{"compound": "pristine MgO (100) facet", "system": "surface Mg atom (bonded to 5 O, and to F of the adsorbate; 0.1 Å above the adsorbate-free surface's top heavy atom; one of 2 alike) beside intact adsorbed ClF3, coverage 0.71 per nm²", "method": "r2SCAN ΔSCF on r2SCAN+rVV10 geometries", "remark": "its lab check passed, but had no case like this; at best metastable, as a reacted form is lower", "XPS chemical shift of Mg 2p3/2 from the substrate component [eV]": 0.68, "ΔBE_initial(Mg 2p3/2) vs. substrate peak [eV]": 0.43, "core-hole screening contribution to the Mg 2p3/2 BE shift relative to the substrate signal [eV]": 0.25}